[LDA] Ti4RuPtSi4 in C2/m (remark: doubtful: it includes the strain energy of another functional's geometry): ΔE_f = -0.81 eV/atom
[r²SCAN+D4] cubic lithium caesium sulphate in F-43m, No. 216: ΔE_f = -2.09 eV/atom
[r2SCAN] ZrIrGa5 in P4/mmm: ΔE_f = -0.52 eV/atom
[HSE06] tetragonal Zn3Pt in P4/mmm, No. 123: ΔE_f = -0.34 eV/atom
[LDA] monoclinic gallium sesquitelluride in Cc, No. 9: ΔE_f = -0.27 eV/atom; vs experimental value: Ga2Te3 (F-43m): formation enthalpy -193 kJ/mol (298 K, calorimetry)
[SCAN+rVV10] tetragonal AlRh4Ti5 in P4/mmm, No. 123 (remark: doubtful: it includes the strain energy of another functional's geometry): ΔE_f = -0.77 eV/atom
[MS-B86bl] tetragonal Zn2LaP2 in I4/mmm, No. 139: ΔE_f = -0.64 eV/atom
[r²SCAN+D3(BJ)-ATM] CuGaC4PN3 in R3m: ΔE_f = 0.45 eV/atom